Task: estimate the r2SCAN+rVV10 result for the etch step *Pt + *OH + HBr(g) → *Pt-Br + H2O(g) (HBr turning OH into H2O; once the site has reacted with 1 HBr) on Pt(111) with a (2×2)-O adlayer at 0.25 ML in fcc hollows (1.07 nm² cell) (remark: its electronic state is in doubt).
Answer: Pt-Br distance of the newly formed bond in the product 2.55 angstrom